Simulation summary

MEAM (force field) gives NiFeCo6 (Cmmm, #65) a K0 of 202 GPa. Experiment gives unstrained BaO (phase not stated) an electron mass of 0.86 m_e (500 to 700 K, polaron, Hall mobility). r²SCAN+D4 predicts that NiAs-type baria (-3% isotropic strain within the (10-10) plane) has an electron band mass of 0.57 mₑ.